DFT results

According to r2SCAN+rVV10, the intermetallic CaMgNi2In4(010) surface in Amm2 (8.4-Å-thick slab) (remark: doubtful: it includes the strain energy of another functional's geometry) has a surface energy of 1.23 J/m².

At the vdW-DF-C09 level, the (11-20) surface of CoPdNi2 in P-6m2 (6.4 Å film) (remark: doubtful: it includes the strain energy of another functional's geometry) shows a surface energy of 2.77 J/m².

At the HSE06 level, the (110) surface of Nb2Mo2CN3 in P2/m (5.1 Å film) (remark: doubtful: it includes the strain energy of another functional's geometry) shows a surface energy of 2.50 J/m².

According to r²SCAN, the intermetallic Rh2Ni3(10-11) surface in R-3m (4.5-Å-thick slab) (remark: doubtful) has a surface energy of 2.41 J/m².

According to HISS+SOC, the CdHRb2Sb(010) surface in P21/m (9.4-Å-thick slab) (remark: doubtful: it includes the strain energy of another functional's geometry) has a surface energy of 0.29 J/m².

At the HISS level, the intermetallic MgCu2(10-10) surface in P63/mmc (8.5-Å-thick slab) (remark: doubtful: it includes the strain energy of another functional's geometry) shows a surface energy of 1.20 J/m².

According to r²SCAN, the (11-20) surface of Hg3Zn2Te5 (mercury zinc telluride) in R3m (6.7-Å-thick slab) has a surface energy of 0.20 J/m².

According to PET-OMat-S (machine-learned potential), the (110) surface of Ca3Zn2Si4 (calcium zinc silicide) in C2/m (7.7-Å-thick slab) has a surface energy of 0.86 J/m².

At the PET-OMat-S (machine-learned potential) level, the intermetallic YHfPt4Ga2(11-20) surface in P-6m2 (6.4-Å-thick slab) shows a surface energy of 1.34 J/m².

According to LDA, the (11-20) surface of WMo2CrN4 (tungsten molybdenum chromium nitride) in P-6m2 (7.0-Å-thick slab) (remark: doubtful: it includes the strain energy of another functional's geometry) has a surface energy of 3.06 J/m².

According to r²SCAN, the intermetallic Pd8AuSn2(110) surface in C2/m (7.8-Å-thick slab) has a surface energy of 1.44 J/m².

According to r2SCAN+D3(BJ), the (11-20) surface of In4PSb3 in R3m (6.7 Å film) (remark: doubtful: it includes the strain energy of another functional's geometry) has a surface energy of 0.58 J/m².

At the PBEsol level, the (10-10) surface of Ti3In3Al2 in P-62m (19.2 Å film) shows a surface energy of 1.45 J/m².

According to PBEsol, the (10-10) surface of Zr6AlAs2 (zirconium aluminum arsenide) in P-62m (12.7-Å-thick slab) has a surface energy of 1.84 J/m².

At the HSE06 level, the (0001) surface of Co2Sn3 in P63/mmc (18.9 Å film) (remark: doubtful: it includes the strain energy of another functional's geometry) shows a surface energy of 0.87 J/m².

According to HSE06, the intermetallic Pd2Au3Sn2(010) surface in C2/m (8.7-Å-thick slab) (remark: doubtful: it includes the strain energy of another functional's geometry) has a surface energy of 0.97 J/m².

According to PBEsol, the intermetallic Fe3Pt2(001) surface in I4/mmm (9.2-Å-thick slab) has a surface energy of 2.79 J/m².

At the PET-OMat-S (machine-learned potential) level, the intermetallic ScHfIrPd(110) surface in F-43m (11.5-Å-thick slab) shows a surface energy of 1.30 J/m².

According to HSE06, the AsHgSb(11-20) surface in P3m1 (4.0-Å-thick slab) (remark: doubtful: it includes the strain energy of another functional's geometry) has a surface energy of 0.14 J/m².

At the HSE06 level, the intermetallic YSc4(110) surface in I4/mmm (4.7-Å-thick slab) (remark: doubtful: it includes the strain energy of another functional's geometry) shows a surface energy of 1.00 J/m².

According to HSE06, the wurtsalt N2ZnZr(11-20) surface (8.2-Å-thick slab) has a surface energy of 1.57 J/m².

At the LDA level, the intermetallic CaPd2Sn(100) surface in Pna21 (3.7-Å-thick slab) (remark: doubtful: it includes the strain energy of another functional's geometry) shows a surface energy of 1.28 J/m².

At the PBEsol level, the intermetallic TiAuAl(110) surface in F-43m (12.8-Å-thick slab) shows a surface energy of 1.96 J/m².

According to r²SCAN, the intermetallic La2Rh2Pd(100) surface in P4/mbm (7.4-Å-thick slab) has a surface energy of 1.17 J/m².

At the PBEsol level, the intermetallic SrRh2(10-10) surface in P63/mmc (4.7-Å-thick slab) shows a surface energy of 1.19 J/m².

At the r2SCAN+D3(BJ) level, the (11-20) surface of MgBe2Zn2S5 (magnesium beryllium zinc sulfide) in R3m (7.3-Å-thick slab) (remark: doubtful: it includes the strain energy of another functional's geometry) shows a surface energy of 0.62 J/m².

According to PBEsol, the intermetallic Zr5Ni2(100) surface in C2/c (7.6-Å-thick slab) has a surface energy of 2.02 J/m².

At the PET-OMAD-S (machine-learned potential) level, the (010) surface of CsVCl6 (cesium vanadium chloride) in C2/m (10.3-Å-thick slab) shows a surface energy of 0.04 J/m².

According to HSE06, the intermetallic Sr3Ir2Ga4(010) surface in C2/m (8.9-Å-thick slab) (remark: doubtful: it includes the strain energy of another functional's geometry) has a surface energy of 0.89 J/m².

At the r2SCAN+D3(BJ)-ATM level, the (110) surface of SrCu3Ge2 (strontium copper germanide) in C2/m (11.6-Å-thick slab) (remark: doubtful: it includes the strain energy of another functional's geometry) shows a surface energy of 1.28 J/m².

According to HSE12, the intermetallic MnCu4In(10-10) surface in P63mc (12.7-Å-thick slab) (remark: doubtful: it includes the strain energy of another functional's geometry) has a surface energy of 1.33 J/m².

At the r²SCAN level, the (100) surface of Pt4Pd3Sb (platinum palladium antimonide) in I4/mmm (9.9-Å-thick slab) shows a surface energy of 1.61 J/m².